Computed values

Q: What does rev-vdW-DF2 on r²SCAN+rVV10 geometries give for Fe on free-standing divacancy graphene (remark: the same calculation in r2SCAN+rVV10 missed its lab check; may not be converged)?
A: The energy relative to the free atom (at the transition state for passing through) is -5.37 eV and the energy relative to an adatom on the pristine sheet (at the transition state for passing through) is -4.82 eV.

Q: What does HSE06 give for C on Si's site next to a vacancy of Si in α-quartz SiO2 (space group P3221) (charge -3, spin 1/2, about C1 symmetry, nucleus: O with 2 Si at 1.59 to 1.64 Å, 4.84 Å from the atom with the most spin) (remark: HSE06, which gave the structure, may spread the hole too far)?
A: The net p spin on the atom (in its PAW sphere) is 0.011 electrons.

Q: What does RPA@PBEsol//r²SCAN+rVV10 give for HfCl<sub>4</sub> on the bare tungsten (110) surface (coverage 0.88 per nm², intact) (remark: not checked against measurements; the RPA's k-mesh may be too coarse)?
A: The adsorption energy (negative if bound) is -2.70 eV.

Q: What does r²SCAN with HSE06 band edges give for a Ru interstitial in monoclinic O<sub>2</sub>Zr (with the pure elements as reservoirs) (remark: a lower state may be missing; not checked against measurements)?
A: The formation energy with Fermi level in mid gap is 3.52 eV and the most stable charge with Fermi level in mid gap is 2 e.

Q: What does rev-vdW-DF2 give for the band of the N-C stretch of CH2 bonded to C and N (mixed with the N-C stretch of CH3 bonded to N; skeletal bend at Hf bonded to three N and Si; 3 modes per cell) at the reacting site after the step Si-H* + Hf(NEtMe)4 → Si-Hf(NEtMe)3* + HNEtMe on Si(111), with one H on each top Si atom (1.2 nm² cell) (remark: the product may have lower forms)?
A: The harmonic wavenumber (intensity-weighted mean) is 1146 cm-1.

Q: What does HISS give for an interstitial O<sub>2</sub> molecule in amorphous In-Ga-Zn oxide (In:Ga:Zn = 4:1:1) (remark: a learned potential made the glass; not checked against measurements, and a related check on crystals missed)?
A: The standard deviation over sites beside voids of the effective correlation energy U is 0.39 eV.

Task: estimate the r2SCAN result for an O atom (bonded to 2 In and 2 Zn; 3.06 Å from the defect) at an O vacancy (charge 0; the missing O was bonded to 2 In and 1 Zn; nearest metals Zn at 1.7 Å, In at 1.7 Å, In at 2.1 Å, In at 3.2 Å and In at 3.4 Å) in non-crystalline In-Zn oxide of metal composition In:Zn = 1:1 (remark: such values missed their lab check; a learned potential made the glass).
Answer: quadrupole coupling C_Q of ¹⁷O -1.45 MHz and field-gradient asymmetry η 0.65

Task: estimate the optB88-vdW//rev-vdW-DF2 result for the surface reaction SiCl<sub>2</sub>SiCl<sub>3</sub>(a) → SiCl<sub>3</sub>(a) + SiCl<sub>2</sub>(a) on (Sc,Si)-terminated ScSi(010) in the c < a < b axis convention (remark: not checked against measurements; a bond is so stretched that an adsorbate may be little more than its pieces; the program warned about an electronic state).
Answer: reaction energy (each species adsorbed separately) -1.06 eV